First-principles data

Compound & Symmetry & Case & Method & Remark & Result \\
\hline
Σ3 (110) twist grain boundary in fcc Ir & - & - & PBEsol + Landauer transport & the same calculation in r2SCAN missed its lab check & specific resistance 0.600 fΩ m²; mean electron reflection probability 54.9 %; Landauer conductance per area 0.9153 ×10¹⁵ S/m² \\
formation of CuH(acac) and AlH$_{2}$(acac) from Cu(acac)2 and AlH$_{3}$ by gas-phase ligand exchange & - & acac: acetylacetonate & PW6B95-D3(BJ)//ωB97X-D3(BJ) & not checked against measurements; a far lower saddle may exist & transition-state enthalpy at 298 K (relative to the separated reactants, doublet path, step 1 of 2) -106.4 kJ/mol \\
La$_{3}$Pd$_{5}$Si & No. 74 & r2SCAN-optimized geometry with lattice parameters a < c < b & PBEsol & - & ballistic conductance per area (across the (111) plane) 0.283 ×10¹⁵ S/m² \\
amorphous indium gallium zinc oxide with an atomic ratio of In:Ga:Zn = 1:4:1 & - & H atom (neighbours Ga at 1.59 Å (which has 3 O), Ga at 1.92 Å (5 O); nearest O at 2.46 and 2.57 Å) at an O vacancy holding one H (charge 0; as H on metal; the missing O was bonded to 1 In and 3 Ga; nearest metals Ga at 1.8 Å, Ga at 2.0 Å, Ga at 2.4 Å, In at 2.5 Å and Ga at 3.3 Å) & HSE06 on r2SCAN geometries & a learned potential made the glass; this form is never the stable one in HSE06 & net s spin on the atom (in its PAW sphere) 0.000 electrons \\
c-Si & - & Sb-vacancy complex (Sb$_\text{Si}$–v$_\text{Si}$), charge 0, spin 1/2, about Cs symmetry, nucleus: Si with 4 Si at 2.35 to 2.36 Å, 3.83 Å from the atom with the most spin, mean of 2 alike & PBEsol on HSE06 geometries & the ground state is unsure & net spin on the atom (in its Voronoi cell) 0.034 electrons \\
amorphous oxide of In and Zn in the atomic ratio 1:1 & - & O atom (bonded to 4 In; 3.83 Å from the defect) at interstitial H (charge +1; as a hydroxyl; nearest metals Zn at 2.4 Å, Zn at 2.6 Å, In at 2.6 Å, In at 2.8 Å and In at 3.0 Å) & r2SCAN & such values missed their lab check; a learned potential made the glass; the sign means little, as η is near 1 & quadrupole coupling C_Q of ¹⁷O -1.88 MHz; field-gradient asymmetry η 0.94 \\
amorphous InGaZnO4 of low density (5.53 g/cm³) & - & In atom (bonded to 5 O; 2.64 Å from the defect) at interstitial H (charge -1; as a hydroxyl; nearest metals Zn at 2.4 Å, In at 2.5 Å, In at 2.5 Å, In at 2.6 Å and Ga at 2.9 Å) & r2SCAN & such values missed their lab check, which had only other elements; a learned potential made the glass; it may ionize in a larger cell; metals trap two of the electrons, and in HSE06 such forms are almost never as stable as charge +1 & quadrupole coupling C_Q of ¹¹⁵In 343 MHz; field-gradient asymmetry η 0.05 \\
the reaction Rh(CH3C(O)CHC(CH2)O)* → Rh* + CH3C(O)CHC(CH2)O* on Rh(111) & - & - & r2SCAN+rVV10//rev-vdW-DF2 & this method puts whole depositions too far uphill; the slab's lower magnetic state isn't used & reaction energy (each species adsorbed separately) 0.37 eV \\